First-principles data

Within r2SCAN meta-GGA, cubic Pd3Sb [Fm-3m, No. 225] is found to have a formation energy of -0.36 eV per atom. Within optB86b-vdW, monoclinic Al2Te5 [C2/m, No. 12] is found to have a formation energy of -0.31 eV per atom. In experiments on Sn2P2Se6 (P21/c), the density is 5.056 g/cm³ (single crystal, calculated from X-ray cell). Within r2SCAN+rVV10, monoclinic tin selenohypodiphosphate (Sn2P2Se6) [P21/c, No. 14] is found to have a calculated density of 4.97 g/cc, a decomposition energy (negative if stable) of 12 meV/atom and an atomization energy per atom of 3.32 eV per atom. orthorhombic ScSiH [Cmcm, No. 63] was studied in r2SCAN meta-GGA, where its magnetic moment equals 0.00 Bohr magnetons per atom. As measured, KIO3 (P1) has a formation enthalpy of -508.4 kJ/mol (298 K). Within r2SCAN+rVV10, KIO3 [R3c] is found to have a formation energy of -1.05 eV per atom. rhombohedral Ba2AsI [R-3m, No. 166] was studied in perturbation theory (r2SCAN), where its electronic contribution to the dielectric constant as entered in AMSET equals 5.5. L10 TiGa was studied in phonons alone in r2SCAN, at 300 K, where its electronic mean free path ℓ at T = 300 K calculated with r²SCAN equals 7.3 nm. Within r2SCAN+rVV10, rhombohedral ZnGaBiTe [R3m, No. 160] is found to have a magnetic moment of 0.00 Bohr magnetons per atom. Within r2SCAN meta-GGA, RaPtF6 [R-3] is found to have a magnetic moment of 0.00 Bohr magnetons per atom. Within HSE06 hybrid DFT, trigonal SrGa4As4 [P-3m1, No. 164] is found to have a calculated minimum direct energy gap of 0.50 eV and a calculated density of 5.14 g/cc. Within r2SCAN+rVV10, tetragonal NaAgTe [P4/nmm, No. 129] is found to have a formation energy of -0.64 eV per atom. Within HSE06 hybrid DFT, ThAg2As2 [R-3m] is found to have a formation energy of -0.64 eV per atom.